DFT results

1. Al1 Hf2 Mn8 Nb1 in P3m1, trigonal, Sc dopant on a Hf site (next to 3 Al, 12 Mn and 1 Nb), 1 in every 6 substituted: GGA-PBEsol density of electronic states g(E) within roughly 0.4 eV on either side of the Fermi level 1.215 states/eV per atom, spin polarisation near the Fermi level 2.90 %, max. atomic spin moment ms 0.498 μ_B
2. Ni8In2Bi in P4/mmm, neutral Ni vacancy (site 3 of 3), 44-atom cell: r²SCAN+rVV10 density of electronic states g(E) within roughly 0.4 eV on either side of the Fermi level 0.919 states/eV per atom
3. Ga1 Pt4 Sr2 Zn3 in P-4m2, tetragonal, neutral Pt-on-Zn antisite (5-fold site), periodic cell with 30 atoms: r²SCAN+SOC density of electronic states g(E) within roughly 0.4 eV on either side of the Fermi level 0.328 states/eV per atom
4. VIr7 in Fm-3m, neutral V-on-Ir antisite (next to 10 Ir and 2 V), 32-atom cell: r²SCAN density of electronic states g(E) within roughly 0.4 eV on either side of the Fermi level 0.812 states/eV per atom
5. Al2 Nb1 Ta1 in P4/mmm, tetragonal, neutral Nb-on-Ta antisite, periodic cell with 32 atoms: r²SCAN density of electronic states g(E) within roughly 0.4 eV on either side of the Fermi level 0.459 states/eV per atom
6. Co1 Ge1 Pd1 in P4/nmm, tetragonal: r²SCAN+rVV10 density of electronic states g(E) within roughly 0.4 eV on either side of the Fermi level 0.600 states/eV per atom, spin polarisation near the Fermi level -69.98 %, max. atomic spin moment ms 1.039 μ_B
7. Cu2 Hf1 Ti3 in P4mm, tetragonal, neutral vacant Ti site (12-fold site), periodic cell with 24 atoms: r²SCAN density of electronic states g(E) within roughly 0.4 eV on either side of the Fermi level 0.853 states/eV per atom
8. Ir7 Nb5 in Pmm2, orthorhombic, neutral vacant Nb site (site 3 of 3), periodic cell with 24 atoms: GGA-PBEsol density of electronic states g(E) within roughly 0.4 eV on either side of the Fermi level 0.847 states/eV per atom
9. palladium ditelluride in Pnma, orthorhombic, Se dopant on a Te site (site 2 of 2), 1 in every 16 substituted: HISS density of electronic states g(E) within roughly 0.4 eV on either side of the Fermi level 0.334 states/eV per atom
10. TiMoSe3Te in P3m1: HSE density of electronic states g(E) within roughly 0.4 eV on either side of the Fermi level 0.226 states/eV per atom
11. Hf1 N5 Ti5 in C2/m, monoclinic, W dopant on a Hf site, 1 in every 4 substituted: r²SCAN+SOC density of electronic states g(E) within roughly 0.4 eV on either side of the Fermi level 0.465 states/eV per atom
12. C1 Si3 in P-3m1, trigonal: LAK density of electronic states g(E) within roughly 0.4 eV on either side of the Fermi level 0.124 states/eV per atom
13. Ag3 La4 Zn1 in P4/mmm, tetragonal, In dopant on a Zn site, 1 in every 4 substituted: GGA-PBEsol density of electronic states g(E) within roughly 0.4 eV on either side of the Fermi level 1.012 states/eV per atom
14. Co1 Pd1 Rh2 Sc4 in C2/m, monoclinic: r²SCAN density of electronic states g(E) within roughly 0.4 eV on either side of the Fermi level 0.550 states/eV per atom
15. Al1 Cu1 V1 in I4mm, tetragonal, neutral H in an interstitial position, periodic cell with 27 atoms: DFT-LDA density of electronic states g(E) within roughly 0.4 eV on either side of the Fermi level 0.548 states/eV per atom
16. Ti5Nb5Si6 in Amm2, Mn substituting for Nb (next to 6 Nb, 5 Si and 4 Ti), 1 in 10: HISS density of electronic states g(E) within roughly 0.4 eV on either side of the Fermi level 0.476 states/eV per atom, spin polarisation near the Fermi level -3.62 %, total spin magnetic moment of the cell 3.767 μ_B, max. atomic spin moment ms 4.265 μ_B
17. Ir1 Mg1 Zn1 in Imma, orthorhombic: HSE density of electronic states g(E) within roughly 0.4 eV on either side of the Fermi level 0.366 states/eV per atom, Voigt–Reuss–Hill shear modulus 66.97 GPa, Young's modulus (Voigt–Reuss–Hill average) 172.4 GPa, Hill-averaged Poisson ratio 0.287
18. La1 Li1 Sn2 in Cmcm, orthorhombic: r²SCAN density of electronic states g(E) within roughly 0.4 eV on either side of the Fermi level 0.274 states/eV per atom
19. Au1 Cu2 Pt9 in P4/mmm, tetragonal: HSE density of electronic states g(E) within roughly 0.4 eV on either side of the Fermi level 0.608 states/eV per atom
20. In2 N1 Ni6 in P4/mmm, tetragonal, neutral vacant In site, periodic cell with 36 atoms: HSE density of electronic states g(E) within roughly 0.4 eV on either side of the Fermi level 0.477 states/eV per atom
21. Al6 Cu1 Pt2 in Immm, orthorhombic, neutral Al-on-Pt antisite, periodic cell with 36 atoms: DFT-LDA density of electronic states g(E) within roughly 0.4 eV on either side of the Fermi level 0.361 states/eV per atom
22. Mo1 Si1 Ta1 in P-62m, hexagonal, Mn dopant on a Mo site, 1 in every 9 substituted: r²SCAN density of electronic states g(E) within roughly 0.4 eV on either side of the Fermi level 0.322 states/eV per atom
23. Cr2 Ni1 Te4 in I41/amd, tetragonal, Mg dopant on a Cr site, 1 in every 8 substituted: GGA-PBEsol density of electronic states g(E) within roughly 0.4 eV on either side of the Fermi level 0.579 states/eV per atom, spin polarisation near the Fermi level 21.44 %, total spin magnetic moment of the cell 16.55 μ_B, max. atomic spin moment ms 2.820 μ_B
24. Au1 Bi1 In1 in C2/m, monoclinic, As dopant on a Bi site, 1 in every 8 substituted: r²SCAN-L density of electronic states g(E) within roughly 0.4 eV on either side of the Fermi level 0.382 states/eV per atom
25. Co8 Cu4 Ni1 Pd2 Pt1 in I4/mmm, tetragonal: HSE density of electronic states g(E) within roughly 0.4 eV on either side of the Fermi level 0.388 states/eV per atom, spin polarisation near the Fermi level -48.21 %, max. atomic spin moment ms 2.208 μ_B
26. DyMoB4 in Pbam: r²SCAN density of electronic states g(E) within roughly 0.4 eV on either side of the Fermi level 0.289 states/eV per atom, spin polarisation near the Fermi level -65.26 %, max. atomic spin moment ms 4.838 μ_B
27. C6 Ti5 Zr1 in P-3m1, trigonal, vanadium dopant on a Ti site (site 1 of 3), with 5% vanadium: GGA-PBEsol density of electronic states g(E) within roughly 0.4 eV on either side of the Fermi level 0.186 states/eV per atom
28. Co2 Rh1 Sc4 Zn1 in R-3m, rhombohedral: r²SCAN density of electronic states g(E) within roughly 0.4 eV on either side of the Fermi level 0.583 states/eV per atom, spin polarisation near the Fermi level -2.73 %, max. atomic spin moment ms 1.356 μ_B
29. Ir4 V1 W3 in Imm2, orthorhombic: HISS density of electronic states g(E) within roughly 0.4 eV on either side of the Fermi level 0.408 states/eV per atom
30. Ag1 Hg1 Nb3 in Fmm2, orthorhombic: r²SCAN+SOC density of electronic states g(E) within roughly 0.4 eV on either side of the Fermi level 0.563 states/eV per atom, E_mix (ref. Nb3Ag2 and Nb3Hg2, both I4/mmm) -26.63 meV per atom
31. Te4 Zr5 in I4/m, tetragonal: HSE density of electronic states g(E) within roughly 0.4 eV on either side of the Fermi level 0.513 states/eV per atom
32. Ge1 La8 S3 Te4 in R-3m, rhombohedral, neutral vacant La site (next to 1 Ge, 2 S and 3 Te), periodic cell with 32 atoms: r²SCAN density of electronic states g(E) within roughly 0.4 eV on either side of the Fermi level 0.425 states/eV per atom